First-principles data

Crystal	Symmetry	Method	Remark	Highest zone-center phonon [cm⁻¹]
intermetallic CoNiCu₄	P3m1	EAM (force field)	without LO-TO splitting	299